First-principles data

Task: estimate the DFT-r2SCAN result for Ti3VAl2N2 [P3m1].
Answer: shear modulus 131 GPa, Young's modulus 310 GPa, Poisson ratio 0.18, density 4.51 g/cm³, hydrostatic bulk modulus 163 GPa and universal anisotropy index 0.03

Task: estimate the DFT-r2SCAN result for orthorhombic CuTa2O6.
Answer: shear modulus 103 GPa, Young's modulus 262 GPa, Poisson ratio 0.28, density 8.15 g/cm³, hydrostatic bulk modulus 194 GPa and universal anisotropy index 1.3

Task: estimate the r²SCAN+rVV10 result for Ta3VMoSe10 [R3m].
Answer: shear modulus 28.7 GPa, Young's modulus 71.3 GPa, Poisson ratio 0.24, density 7.58 g/cm³, hydrostatic bulk modulus 35.9 GPa and universal anisotropy index 4.2

Task: estimate the DFT-r2SCAN result for Zr3Pd4Bi2Sb2 [I-42m].
Answer: shear modulus 42.4 GPa, Young's modulus 112 GPa, Poisson ratio 0.32, density 8.69 g/cm³, hydrostatic bulk modulus 105 GPa and universal anisotropy index 0.15

Q: What does DFT-r2SCAN give for Nb2Fe3Ni [R-3m]?
A: The shear modulus is 80.0 GPa, the Young's modulus is 209 GPa, the Poisson ratio is 0.31, the density is 8.58 g/cm³, the hydrostatic bulk modulus is 179 GPa and the universal anisotropy index is 0.39.

Task: estimate the DFT-r2SCAN result for Ga2(SeO3)3 [P63/m].
Answer: shear modulus 23.5 GPa, Young's modulus 61.0 GPa, Poisson ratio 0.30, density 3.49 g/cm³, hydrostatic bulk modulus 49.2 GPa and universal anisotropy index 1.4

Q: What does DFT-r2SCAN give for Ba2Mn2S5 [C2/m]?
A: The shear modulus is 25.6 GPa, the Young's modulus is 65.3 GPa, the Poisson ratio is 0.27, the density is 4.12 g/cm³, the hydrostatic bulk modulus is 47.4 GPa and the universal anisotropy index is 0.34.

Task: estimate the DFT-r2SCAN result for Ca2RhCuGa [Imm2].
Answer: shear modulus 30.4 GPa, Young's modulus 79.1 GPa, Poisson ratio 0.30, density 5.12 g/cm³, hydrostatic bulk modulus 64.3 GPa and universal anisotropy index 0.39

Q: What does DFT-r2SCAN give for HfMnZn4 [F-43m]?
A: The shear modulus is 60.8 GPa, the Young's modulus is 153 GPa, the Poisson ratio is 0.26, the density is 9.18 g/cm³, the hydrostatic bulk modulus is 106 GPa and the universal anisotropy index is 0.04.

Task: estimate the r²SCAN+U result for Ag2NiF4 [Pbam].
Answer: shear modulus 21.0 GPa, Young's modulus 57.5 GPa, Poisson ratio 0.37, density 6.45 g/cm³, hydrostatic bulk modulus 65.2 GPa and universal anisotropy index 0.91

Task: estimate the DFT-r2SCAN result for Y8NiAg2 [C2/m].
Answer: shear modulus 22.5 GPa, Young's modulus 59.1 GPa, Poisson ratio 0.31, density 5.49 g/cm³, hydrostatic bulk modulus 52.7 GPa and universal anisotropy index 0.73

Q: What does DFT-r2SCAN give for EuRh3C [Pm-3m]?
A: The shear modulus is 67.2 GPa, the Young's modulus is 181 GPa, the Poisson ratio is 0.34, the density is 10.7 g/cm³, the hydrostatic bulk modulus is 192 GPa and the universal anisotropy index is 0.06.

Task: estimate the DFT-r2SCAN result for Hg2ZnO3 [Cmc21].
Answer: shear modulus 8.8 GPa, Young's modulus 25.6 GPa, Poisson ratio 0.46, density 9.26 g/cm³, hydrostatic bulk modulus 105 GPa and universal anisotropy index 7.5

Q: What does r²SCAN+rVV10 give for NaAgMnTe2 [P3m1]?
A: The shear modulus is 13.8 GPa, the Young's modulus is 36.1 GPa, the Poisson ratio is 0.31, the density is 5.44 g/cm³, the hydrostatic bulk modulus is 31.5 GPa and the universal anisotropy index is 0.30.

Q: What does r²SCAN+U give for Cs2LiCr3F12 [R-3m]?
A: The shear modulus is 28.3 GPa, the Young's modulus is 71.5 GPa, the Poisson ratio is 0.26, the density is 4.05 g/cm³, the hydrostatic bulk modulus is 49.1 GPa and the universal anisotropy index is 0.82.

Q: What does DFT-r2SCAN give for FeCuZn2 [P4/mmm]?
A: The shear modulus is 46.5 GPa, the Young's modulus is 125 GPa, the Poisson ratio is 0.34, the density is 8.30 g/cm³, the hydrostatic bulk modulus is 133 GPa and the universal anisotropy index is 4.3.

Q: What does DFT-r2SCAN give for Y4AsP2 [Cmcm]?
A: The shear modulus is 45.4 GPa, the Young's modulus is 114 GPa, the Poisson ratio is 0.26, the density is 4.74 g/cm³, the hydrostatic bulk modulus is 79.7 GPa and the universal anisotropy index is 0.25.

Q: What does r²SCAN+rVV10 give for Mo2Te3Se [P3m1]?
A: The shear modulus is 31.1 GPa, the Young's modulus is 74.9 GPa, the Poisson ratio is 0.21, the density is 7.44 g/cm³, the hydrostatic bulk modulus is 35.3 GPa and the universal anisotropy index is 2.2.

Task: estimate the DFT-r2SCAN result for Zr4NiP [P4/mcc].
Answer: shear modulus 51.9 GPa, Young's modulus 138 GPa, Poisson ratio 0.33, density 6.78 g/cm³, hydrostatic bulk modulus 131 GPa and universal anisotropy index 1.0

Task: estimate the r²SCAN+rVV10 result for LiBaSb [P63/mmc].
Answer: shear modulus 26.2 GPa, Young's modulus 62.4 GPa, Poisson ratio 0.19, density 4.66 g/cm³, hydrostatic bulk modulus 33.2 GPa and universal anisotropy index 0.27

Q: What does DFT-r2SCAN give for Sr2Ag4Zn3Sn [P-4m2]?
A: The shear modulus is 16.2 GPa, the Young's modulus is 44.5 GPa, the Poisson ratio is 0.37, the density is 6.80 g/cm³, the hydrostatic bulk modulus is 58.1 GPa and the universal anisotropy index is 0.85.

Q: What does r²SCAN+U give for EuCo2(AsO4)2 [R-3]?
A: The shear modulus is 41.9 GPa, the Young's modulus is 106 GPa, the Poisson ratio is 0.27, the density is 5.75 g/cm³, the hydrostatic bulk modulus is 65.2 GPa and the universal anisotropy index is 0.88.

Task: estimate the DFT-r2SCAN result for Ti5MoNi4 [P4/mmm].
Answer: shear modulus 47.7 GPa, Young's modulus 131 GPa, Poisson ratio 0.37, density 6.82 g/cm³, hydrostatic bulk modulus 167 GPa and universal anisotropy index 0.08

Q: What does DFT-r2SCAN give for La6ScIn5 [P2/m]?
A: The shear modulus is 20.2 GPa, the Young's modulus is 52.6 GPa, the Poisson ratio is 0.30, the density is 6.58 g/cm³, the hydrostatic bulk modulus is 42.2 GPa and the universal anisotropy index is 1.5.